Calculated properties

r²SCAN ΔSCF on r²SCAN+rVV10 geometries gives a C atom (in C6H14O2Ti; bonded to H, O and 2 C; C-O 1.45 Å, C-C 1.52 Å) of the adsorbed product of the step O-H* + O-Ti(OiPr)3* → (O)2Ti(OiPr)2* + iPrOH (earlier: Ti(OiPr)4 binds at O-H and loses OiPr as iPrOH) on hydroxyl-covered monoclinic HfO<sub>2</sub>(-111) with OH densities of 2.3 nm⁻² (terminal) and 2.3 nm⁻² (bridging) (coverage 0.76 × 10¹⁴ cm⁻²) (remark: not checked against measurements; the product may have lower forms) a core-level C 1s binding-energy shift (relative to C bonded to H, O and 2 C in gaseous Ti(OiPr)4) of -0.90 eV, an initial-state part of the C 1s shift (relative to C bonded to H, O and 2 C in gaseous Ti(OiPr)4) of 0.12 eV and a final-state (screening) part of the C 1s shift (relative to C bonded to H, O and 2 C in gaseous Ti(OiPr)4) of -1.02 eV.

PBEsol ΔSCF on r²SCAN+rVV10 geometries predicts that a C atom (in a molecule with no bond to the surface; bonded to 3 H and C; one of 2 alike) of intact adsorbed Hf(MeCp)2Me(OMe) on amorphous SiO<sub>2</sub> surface at a coverage of 4.1 OH per nm² (coverage 0.69 × 10¹⁴ cm⁻²) (remark: not checked against measurements; one small patch, and a learned potential made the glass; the surface is metastable, as it has a lower form) has a core-level C 1s binding-energy shift (relative to C bonded to 3 H and C in gaseous Hf(MeCp)2Me(OMe)) of -0.11 eV.